Simulation summary

Calculations on Ti8MoC6Sb2 (Pc) with r2SCAN yield a bulk modulus of 165 GPa.
With r2SCAN, we obtain for Li$_{2}$O$_{4}$W-I a D$_{calc}$ of 4.60 g/cc, an energy relative to competing phases of -33 meV atom⁻¹ and an energy of cohesion of 5.63 eV per atom.